crystal	symmetry	case	experiment	theory	remark	calculated E_g [eV]
SrHfS3	I4/mcm	-	-	DFT (PBEsol)	-	1.07
Ni6PtGe4	#156	+3% shear deformation between [11-20] and [0001]	-	DFT (PBEsol)	-	0.00
IrSnSe4	#10	at the lattice parameters of IrSnS4	-	LDA (VWN)	-	0.00
La2AuHgSi2	#187	-	-	r2SCAN meta-GGA	-	0.00
Co2AgAl	#123	-	-	r2SCAN meta-GGA	-	0.00
Sr2AlGaSn2H2	#156	at the lattice parameters of Ba2AlGaSn2H2	-	HSE06 hybrid DFT	-	0.88
HgMg3S3Te	#160	-	-	HSE06 hybrid DFT	-	0.94
Hf4GaO8	#216	-	-	HSE03	-	0.00
TiZr3S4Se4	#156	ε_[1-100] = +1%, uniaxial	-	DFT-LDA	doubtful: the gap is so narrow that the bands may be crossed or inverted	0.13
W2MoS4Te2	#8	-	-	r²SCAN+D3(BJ)	-	0.87
TiSi2-type TiGe2	-	+1% biaxial strain parallel to (010)	unstrained TiGe2 (Fddd): band gap = 0 eV (metallic, no gap)	HSE06 hybrid DFT	-	0.00
C6H4BrNO	#4	-	-	HLE16	-	0.89